Simulation summary

Compound  Space group  Method  Result
CaGaO2Cl  C2/m  r2SCAN+rVV10  interband spacing to the next-higher band at the electron band edge 2.13 eV; smallest energy separation to the next band among states near the valence band maximum 0.00 eV; m_h* along the lightest direction 2.52 mₑ; absolute VBM offset between spin channels 0.00 eV; energy separation to the next band at the valence band maximum 0.09 eV
MgZnS2  Pna2_1  r²SCAN  interband spacing to the next-higher band at the electron band edge 0.94 eV; smallest energy separation to the next band among states near the valence band maximum 0.00 eV; m_h* along the lightest direction 1.44 mₑ; hole effective mass in the heaviest direction 1.76 mₑ; absolute VBM offset between spin channels 0.00 eV; energy separation to the next band at the valence band maximum 0.00 eV
NaZnF3  Pnma  r2SCAN+rVV10  interband spacing to the next-higher band at the electron band edge 2.86 eV; smallest energy separation to the next band among states near the valence band maximum 0.00 eV; m_h* along the lightest direction 1.61 mₑ; hole effective mass in the heaviest direction 2.38 mₑ; absolute VBM offset between spin channels 0.00 eV; energy separation to the next band at the valence band maximum 0.04 eV
LiNbO3-type zinc metastannate  -  r2SCAN+rVV10  interband spacing to the next-higher band at the electron band edge 4.49 eV; smallest energy separation to the next band among states near the valence band maximum 0.00 eV; m_h* along the lightest direction 2.71 mₑ; hole effective mass in the heaviest direction 6.30 mₑ; absolute VBM offset between spin channels 0.00 eV; energy separation to the next band at the valence band maximum 0.00 eV